Simulation summary

crystal & system & method & remark & total electron impact ionisation cross-section at 200 eV [Å²] & total electron impact ionisation cross-section at 500 eV [Å²] & total electron impact ionisation cross-section at 1000 eV [Å²] \\
\hline
gaseous TaF5(OH2) & name: aquapentafluorotantalum & binary-encounter-Bethe (BEB) theory on G0W0 levels//ωB97X-D3(BJ) & not checked against measurements & 11.0 & 7.28 & 4.64 \\
gaseous BOCl & name: chlorooxoboron & binary-encounter-Bethe (BEB) theory on G0W0 levels//ωB97X-D3(BJ) & not checked against measurements & 4.83 & 2.90 & 1.77 \\
gaseous AlOF2 & name: difluorooxoaluminium & binary-encounter-Bethe (BEB) theory on G0W0 levels//ωB97X-D3(BJ) & not checked against measurements & 5.32 & 3.45 & 2.18 \\
gaseous C2F5Cl & name: chloropentafluoroethane & binary-encounter-Bethe (BEB) theory on G0W0 levels//ωB97X-D3(BJ) & not checked against measurements & 10.3 & 6.73 & 4.26 \\